First-principles data

## Br3Cu4I (#215)
PET-MAD-S 1.6 (machine-learned potential) results
B0: 51 GPa

## Li3Sb (P63/mmc), (11-20) surface, 11.4 Å film
DFT (LDA) results
surface energy per unit area: 0.67 J m⁻²

## Ni3In2Bi2 (C2/m), (001) surface, 15.4 Å film
DFT-PBEsol results
surface energy per unit area: 0.86 J m⁻²

## magnesium cadmium zinc telluride MgCdZn2Te4 (#8), (010) slab, slab thickness = 8.8 Å
DFT-PBEsol results
calculated bandgap energy: 1.85 eV

## Ag2NaS4Sb (#121)
PBE+D3(BJ) results
remark: doubtful: it includes the strain energy of another functional's geometry
formation enthalpy: -0.34 eV atom⁻¹

## K2PdCl4 (potassium tetrachloropalladate(II)) (#123), Va(K)^×, pure-element reservoirs, 28-atom supercell
MACE-MPA-0 (machine-learned potential) results
E_f: 3.67 eV

## VMoN2 (P-6m2), neutral N interstitial, 32-atom cell
DFT-PBEsol results
density of states within about 0.4 eV of the Fermi energy: 0.471 states/eV per atom

## Al2AsGa2P3 (#6), biaxially strained by +3.6% in the (100) plane, i.e. {0001} in hexagonal notation
DFT (LDA) results
calculated widest gap in the density of states around EF: 0.726 eV
calculated electronic gap between occupied and empty levels: 0.726 eV